{"compound": "cubic Si", "space_group": "#227", "system": "Zr dopant on the Si lattice site at the Shockley partial with 90° between its line and Burgers vector, Burgers vector 1/6⟨112⟩, line along ⟨110⟩, glide plane (111), core structure: glide set, with the single-period reconstruction, one defect per 15.4 Å of line", "method": "DFT-r2SCAN", "remark": "this method missed its lab check", "defect–dislocation binding energy for q = 0, positive for attraction [eV]": 1.99}
{"compound": "hexagonal SiC", "space_group": "#186", "system": "Ge_Si at the Si core of the vacancy-type Frank partial dislocation, 4H polytype, b = 1/4[0001], line direction ⟨11-20⟩, fault plane (0001), lowest-energy core found, one defect every 12.3 Å along the line", "method": "DFT-r2SCAN", "remark": "this method missed its lab check in Si", "defect–dislocation binding energy for q = 0, positive for attraction [eV]": 0.41}